GGA-PBEsol run on trigonal Al₃P₂As (P3m1, #156), substitutional Sb on the As site (SbAs), 1 in every 4 substituted (remark: doubtful: it includes the strain energy of another functional's geometry) finished: substitution energy = 1.10 eV
SevenNet-l3i5 (machine-learned potential) run on TaNbAsP (Imm2) finished: lowest optical phonon at the zone centre (negative if imaginary) = 119.5 cm⁻¹
HSE06@PBE run on orthorhombic SiGe (Ama2, #40), (1 0 0) facet, 9.8 Å thick hydrogen-passivated film finished: electron affinity = 3.23 eV
PET-OMAD-S+D3(BJ) (machine-learned potential) run on In6SbP3As2 (P3m1) finished: volume = 26.9 Å³ per atom
GGA-PBEsol run on monoclinic W₂VGe₃Si₃ (Cm, #8), substitutional As on the Si site (As(Si)) (next to 2 Ge, 3 Si, 2 V and 3 W), 1 in every 9 substituted finished: lattice constant a = 12.57 Å, lattice constant b = 3.241 Å, lattice constant c = 7.992 Å, mean distance from the doped site to its 10 nearest neighbours = 2.659 Å, change in volume per atom = 0.642 %
GGA-PBE run on trigonal lanthanum lutetium oxide (LaLuO₃) (P3m1, #156), (112̄0) facet, 7.5 Å thick finished: ionization potential = 4.17 eV
GGA-PBEsol run on trigonal Ga₃P₂As (P3m1, #156), neutral vacant Ga site (VGa) (next to 1 As and 3 P), 24-atom supercell finished: mean outward shift of the defect site's first shell of neighbours = -0.225 Å, largest shift of a host atom = 0.407 Å
GGA-PBE run on hexagonal HfMg₄Ca (P6̄m2, #187), substitutional Y on the Ca site (YCa), 25% Y substitution finished: density of states within about 0.4 eV of the Fermi level = 1.008 states/eV per atom
r²SCAN run on Li2AuGa (F-43m), (110) surface, 6.5 Å film finished: density of states within about 0.2 eV of the Fermi level = 0.355 states/eV per atom
GGA-PBE run on trigonal Zr₂HfN₃ (P3̄m1, #164) finished: density of states within about 0.4 eV of the Fermi level = 0.270 states/eV per atom
Stillinger-Weber (force field) run on orthorhombic Zn₅S₂Se₂Te (Imm2, #44) finished: lowest optical phonon at the zone centre (negative if imaginary) = 62.33 cm⁻¹
PW91 run on CaPbS2 (R-3m), Cu substituting for Ca, 1 in 7 (remark: doubtful: it includes the strain energy of another functional's geometry) finished: substitution energy = 5.57 eV